According to BEEF-vdW, lead on the scandium site (site 2 of 5) in YSc5InN7 (R3m) (1 in every 15 substituted) has a computed largest eigenvalue gap in the neighborhood of the Fermi level of 0.530 eV and a computed electronic gap between occupied and empty levels of 0.022 eV.
At the PBEsol+DMFT level, Fe7Ni3 (C2/m) shows a largest paramagnetic-state d-shell local moment at long times of 1.613 μB, a largest instantaneous d-shell moment m_inst of 2.288 μB and a quasiparticle mass enhancement factor m*/mb of 3.386.
According to r²SCAN, the (110) surface of Co3Cu2Al8 (Cmmm) (13.1 Å film) has an electronic DOS in a window of about ±0.2 eV centered on the Fermi energy of 0.403 states/eV per atom.
At the HSE12 level, a V3GaC(1 1 0) slab (Cmcm) (film thickness 8.5 Å) (remark: doubtful: it includes the strain energy of another functional's geometry) shows a surface energy of 3.0 J/m2.
According to MACE-MPA-0 (machine-learned potential), Cd2TaPd9 (P4/mmm) has an average volume per atom of 16 Å³ per atom.
According to HSE, Mo substituting for Sn in chalcopyrite ZnSnAs2 (I-42d) (1 in 8) (remark: doubtful: it includes the strain energy of another functional's geometry) has a substitutional energy of 1.8 eV.
At the PBEsol+DMFT level, a V2Cr2GaSe8(1 1 0) slab (Imm2) (film thickness 5.0 Å) shows a largest paramagnetic-state d-shell local moment at long times of 3.265 μB and a largest instantaneous d-shell moment m_inst of 3.519 μB.
According to PET-OMAD-S+D3(BJ) (machine-learned potential), InGa5Te4S2 (Cm) has a K0 of 27 GPa.